[HSE06 on r2SCAN geometries] amorphous InGaZnO4 (cooled at 3 K/ps), O atom (bonded to 1 Ga and 3 Zn at 1.85 to 2.12 Å), defect-free, quenched sample 7 (remark: such values missed their lab check; a learned potential made the glass): quadrupole coupling C_Q of ¹⁷O = 1.54 MHz